Compound & Space group & System & Theory & Remark & Result \\
\hline
CN_ad → C$_{ad}$ + N_ad on the (111) surface of Mo & - & - & optB88-vdW//rev-vdW-DF2 & not checked against measurements & reaction energy with each species adsorbed separately -0.20 eV \\
NbN (niobium mononitride) & #225 & under uniaxial tension along [110], all other stress components relaxed & GGA-PBEsol & in r2SCAN the structure is unstable, or nearly so, even before it's strained & tensile stress (true) at 1% extension 2.42 GPa; tensile stress (true) at 2.5% extension 6.56 GPa; tensile stress (true) at 5% extension 11.8 GPa; tensile stress (true) at 6.2% extension 13.9 GPa; tensile stress (true) at 6.9% extension 14.4 GPa; tensile stress (true) at 7.2% extension 14.5 GPa \\
CaNi2Zn3 & P6/mmm & r2SCAN structure & GGA-PBEsol & - & ⟨v$_F$⟩ 5.15 ×10⁵ m/s \\
clean Rh(111) surface & - & O atom (bonded to 3 Rh of the surface) of the adsorbed product of the step OH* → O* + H* (earlier: OH is adsorbed alone), surface coverage 1.01 nm⁻² & RPBE ΔSCF on r2SCAN+rVV10 geometries & the product may have lower forms & O 1s core-level binding energy relative to E$_F$ (calibrated against one experimental peak) 529.91 eV \\
a-Ga-Zn-O (cation ratio Ga:Zn = 2:1) & - & O atom (bonded to 1 Ga and 2 Zn at 1.85 to 1.92 Å), melt-quench model no. 1, without defects & LAK on r2SCAN geometries & such values missed their lab check; a learned potential made the glass & ¹⁷O quadrupolar coupling constant C_Q 4.29 MHz \\
H in place of one Ir atom 4.4 Å below the Ir(111) surface & - & H sits at the side of the vacancy, whose formation is included & BEEF-vdW on rescaled rev-vdW-DF2 geometries & the same calculation in rev-vdW-DF2 missed its lab check on pure metals & substitution energy (H taken from gaseous ½ H2, Ir returned to solid Ir) 2.23 eV \\
SiH2Cl2 adsorbed on Si-terminated CoSi2(111) & - & - & rev-vdW-DF2 & - & vibrational zero-point energy change accompanying adsorption 0.02 eV; net atoms-in-molecules (AIM) charge of the adsorbate -0.04 e; Δφ on adsorption at 1.12 nm² per adsorbate -0.17 eV; largest harmonic frequency of the adsorbed species 2212 cm^-1 \\
amorphous indium gallium zinc oxide with an atomic ratio of In:Ga:Zn = 1:3:6 & - & O atom (neighbours Ga at 1.86 Å (which has 4 O), Zn at 1.96 Å (4 O), In at 2.15 Å (6 O); 2.49 Å from the defect) at an O vacancy (charge +2; the missing O was bonded to 1 Ga and 3 Zn; nearest metals Zn at 2.1 Å, Ga at 2.3 Å, Zn at 2.5 Å, Zn at 2.6 Å and Zn at 3.1 Å) & HSE06 ΔSCF on r2SCAN geometries & not checked against measurements; a learned potential made the glass; includes a lasting rearrangement of the glass; without the cell's charged background, about 0.2 eV higher per unit of positive charge & O 1s core-level shift (CLS) from the mean O binding energy in the pristine film -0.48 eV \\
gas-phase dissociative electron attachment e⁻ + IrCp(N2) → Ir(N2) + Cp⁻ & - & - & PBE0-D3(BJ)//ωB97X-D3(BJ) & not checked against measurements & thermochemical threshold at 0 K 1.82 eV \\
gas-phase proton-transfer reaction B(CH$_3$)$_3$ + HCOOH → B(CH$_3$)$_2$(OCHO) + CH$_4$ & - & - & CCSD(T)//ωB97X-D3(BJ) & the same calculation in ωB97M-V missed its lab check on activation energies & ΔH‡ (298 K, singlet path, vs. separated reactants) 35.6 kJ/mol \\
Ti(0001) clean surface & - & reaction MoCl5 → MoCl4* + Cl* (dissociative adsorption), 1.19 nm² surface cell & transition-state theory on RPBE//r2SCAN+rVV10 & r2SCAN+rVV10 missed its lab check on barriers; its electronic state is in doubt; r2SCAN+rVV10's magnetism here may be an artefact & log10 of the surface reaction rate constant in s⁻¹, starting from the adsorbed state, at 100 °C 11.7; log10 of the surface reaction rate constant in s⁻¹, starting from the adsorbed state, at 200 °C 11.8; log10 of the surface reaction rate constant in s⁻¹, starting from the adsorbed state, at 300 °C 12.0; log10 of the surface reaction rate constant in s⁻¹, starting from the adsorbed state, at 400 °C 12.0 \\
aqueous Si–O cleavage reaction between NH$_2$OH (reacting at its O site) and Si(OH)$_2$F-OSi(OH)$_3$ (a molecular model of SiO$_2$) & - & with 3 extra explicit water molecules and 1 M etchant, via an associative route & LC-ωPBE-D3(BJ)/SMD//B3LYP-D4 & this method missed its lab check & overall free-energy barrier ΔG‡ (25 °C, largest climb from the reactants or any earlier minimum) 75.9 kJ/mol; log10 of the reaction rate per bond in 1/s from the Eyring equation at 25 °C with 1 M etchant -0.5 \\
a-Al$_2$O$_3$ slab with 7.2 surface OH per nm² & - & reaction Mo(C6H6)2 → Mo(C6H6)* + C6H6 at a full inhibitor layer of acetylacetone (enol) (bound by Hacac + OH* → C5H7O2* + H2O; 3.6 per nm²), 1.11 nm² supercell & HSE06-D3(BJ)//r2SCAN+rVV10 & not checked against measurements; a structure isn't fully relaxed; one patch of a glass that a learned potential made; the slab has a lower form & reaction energy with the products still adsorbed, referenced to the separated reactants 0.81 eV; reaction energy between isolated reactants and isolated products 1.36 eV \\
amorphous indium gallium zinc oxide with an atomic ratio of In:Ga:Zn = 5:1:6 & - & O atom (bonded to 2 In and 2 Zn at 1.95 to 2.27 Å), melt-quench model no. 1, without defects & r2SCAN with semicore states & such values missed their lab check; a learned potential made the glass & ¹⁷O quadrupolar coupling constant C_Q 1.18 MHz \\
baddeleyite-type hafnium dioxide & - & point defect Te$_\text{O}$, O site, CN = 3 (Hf), d$_{avg}$ = 2.08 Å, M = 1 μB (q = +3), 0 μB (q = +2), metastable at q = +3 & r²SCAN & it has rearranged away from the named sites; one charge is never the lowest (negative U); such values missed their lab check & ΔE$_{rel}$ at q = +3, initial geometry q = +2 0.87 eV; Huang–Rhys factor for lattice relaxation after the charge-state change +2 → +3, evaluated in charge state +3 22; effective mode energy in charge state +3, one-dimensional +3/+2 configuration coordinate 31 meV; ΔE$_{rel}$ at q = +2, initial geometry q = +3 0.93 eV; Huang–Rhys factor for lattice relaxation after the charge-state change +3 → +2, evaluated in charge state +2 24; effective mode energy in charge state +2, one-dimensional +3/+2 configuration coordinate 31 meV \\
reduced-density amorphous InGaZnO$_4$ (ρ = 5.24 g cm⁻³) & - & Ga atom (bonded to 4 O; 3.80 Å from the defect) at an O vacancy holding one H (charge +1; as H on metal; the missing O was bonded to 1 In, 1 Ga and 1 Zn; nearest metals In at 2.1 Å, Zn at 2.4 Å, Ga at 3.3 Å, In at 3.5 Å and Zn at 3.7 Å) & r²SCAN & not checked against measurements; a learned potential made the glass; includes a lasting rearrangement of the glass; without the cell's charged background, about 0.2 eV higher per unit of positive charge; with the core hole its sign may differ & initial-state Ga 1s core-level shift (CLS) from the mean Ga binding energy in the defect-free film 0.15 eV; Ga 1s binding energy shift in the initial-state approximation, relative to the same atom without the defect 0.06 eV \\
oxidation of the Si–H bond in the SiGe cluster model SiH$_2$(GeH$_3$)–H by HO$_2$⁻ in water & - & explicit solvation by 3 extra waters, 1 molar etchant, oxidation in more than one elementary step & LC-ωPBE-D3(BJ)/SMD//B3LYP-D4 & this method missed its lab check & relative Gibbs energy of the pre-reactive complex (25 °C, separated reactants as zero) 16.4 kJ/mol; free energy of the Si–O bond-forming transition state TS1 relative to the isolated reactants at 25 °C 36.6 kJ/mol; free energy of the adduct intermediate relative to the isolated reactants at 25 °C 23.4 kJ/mol; Gibbs free energy of TS2 (H–O formation, Si–H and O–O cleavage, H transfer) relative to the separated reactants at 25 °C 106.3 kJ/mol; ΔG of the product complex vs. separated reactants (25 °C) -417.4 kJ/mol \\
wurtzite GaN with Y on 25% of the cation sites & - & stress-free, one quasi-random Ga36Y12N48 cell, lowest unconstrained path found for polarization reversal in 48 formula units & HSE06 on r2SCAN+rVV10 geometries & - & computed band gap (at the transition state) 2.67 eV \\
the Σ51 (551)[1-10] symmetric tilt grain boundary in rock-salt TiN & - & - & PBEsol + Landauer transport & the same calculation in r2SCAN missed its lab check on pure metals' clean boundaries; its magnetic state is unsure & spin-resolved specific resistance (spin up) 1.06 fΩ m²; spin-down specific resistance 1.06 fΩ m² \\
an isolated pair of neutral Cd atoms & - & lowest electronic state found, relative to the separate atoms & scalar-relativistic ωB97M-V & not checked against measurements & pair interaction energy at an interatomic distance of 2.4 Å 1.073 eV; pair interaction energy at an interatomic distance of 2.6 Å 0.499 eV; pair interaction energy at an interatomic distance of 2.8 Å 0.214 eV; pair interaction energy at an interatomic distance of 3 Å 0.071 eV \\
free-standing (111) slab of nonpolar orthorhombic (Pbcn) ZrO$_2$ with 5 cation layers & - & indices for (a, b, c) = (5.0, 5.6, 5.2) Å, substitutional NH on O sites, 2 per 48 Å² on each side & one-shot HSE06 on r2SCAN+rVV10 orbitals and geometries & not checked against measurements; the Pbcn crystal isn't quite a minimum; it may have no barrier to the lower form; sensitive to the arrangement of H; only metastable & shift in bulk-based ionization potential from the bare-slab value (averaged over both surfaces) -0.32 eV \\
an isolated pair of neutral Cl and Zn atoms & - & lowest electronic state found, the interaction energy over the bare nuclei's repulsion & scalar-relativistic r2SCAN & not checked against measurements & V(r)/[Z₁Z₂e²/(4πε₀r)] at a separation of 1.1 Å 0.00673; V(r)/[Z₁Z₂e²/(4πε₀r)] at a separation of 1.2 Å 0.00464; V(r)/[Z₁Z₂e²/(4πε₀r)] at a separation of 1.3 Å 0.00306; V(r)/[Z₁Z₂e²/(4πε₀r)] at a separation of 1.4 Å 0.00189; V(r)/[Z₁Z₂e²/(4πε₀r)] at a separation of 1.5 Å 0.00103; V(r)/[Z₁Z₂e²/(4πε₀r)] at a separation of 1.6 Å 0.000411 \\
SiMe3(NHSiMe3) adsorbed on bare Ta(110) & - & coverage 0.81 per nm², intact & r2SCAN+rVV10 & - & closest bonding distance of adsorbate C to surface Ta 2.77 angstrom; closest bonding distance of adsorbate N to surface Ta 2.39 angstrom; closest bonding distance of adsorbate H to surface Ta 2.27 angstrom; largest change in Si-N bond length on adsorption 0.090 angstrom; largest change in N-H bond length on adsorption 0.021 angstrom; largest change in C-H bond length on adsorption 0.020 angstrom \\
NiAl (nickel monoaluminide) & #221 & pulled along [111] under a steady isostatic pressure of 8 GPa, otherwise free to deform, stress and strain zeroed after pressurization & r²SCAN & past the first instability in r2SCAN & transverse strain perpendicular to the loading direction and to [1$\bar{1}$0] at 30% tensile strain -6.1 %; transverse strain perpendicular to the loading direction and to [1$\bar{1}$0] at 32.5% tensile strain -6.6 % \\